Computed values

HSE06 ΔSCF gives a Zr atom (bonded to 6 O at 2.09 to 2.44 Å and 1 Cl at 2.45 Å; bonded to the added Cl; 1.8 Å into the orthorhombic Hf0.5Zr0.5O2 from the interface) at an O vacancy with added Cl (charge -1; 0.6 Å into the orthorhombic Hf0.5Zr0.5O2 from the interface) in a stack of orthorhombic Hf0.5Zr0.5O2(100) slab supported on non-crystalline SiO2 (remark: atoms' shifts narrowly missed their lab check; one small model of the interface; the alloy is an ordered stand-in) a Zr 3d BE shift vs. the same atom without the defect of -2.36 eV.